At the HSE06 level, tetragonal PbTiO3 in P4mm shows a theoretical minimum direct energy gap of 3.737 eV.
Measurements on LiI (NaCl structure, Fm-3m) find a band gap of 6.1 eV. According to PBEsol, CsCl-type lithium iodide has a theoretical minimum direct energy gap of 2.155 eV.
At the GW (G₀W₀@PBE) level, Al2InPAs2 in P3m1, #156 shows a theoretical minimum direct energy gap of 1.699 eV.
According to HSE06, O3-ScNaO2 (under biaxial strain of +2% in the (0001) plane) has a theoretical minimum direct energy gap of 6.490 eV.
At the LDA (VWN) level, ordered GeS0.5Te0.5 in R3m, #160 shows a theoretical minimum direct energy gap of 0.578 eV.
According to LDA, cubic SrF2 in Fm-3m has a theoretical minimum direct energy gap of 7.032 eV.
Experiment gives In0.25Ga0.75As (alloy, F-43m) a band gap of 1.18 eV (film, strained on GaAs, optical measurement). At the GW (G₀W₀@PBE) level, ordered In0.25Ga0.75As in P-4m2, #115 shows a theoretical minimum direct energy gap of 0.849 eV.
In the lab, unstrained SiC (3C, F-43m) shows a smallest direct gap of 6.0 eV (298 K). According to PBE0@PBE, wurtzite carborundum (under biaxial strain of +2% in the (0001) plane) has a theoretical minimum direct energy gap of 5.443 eV.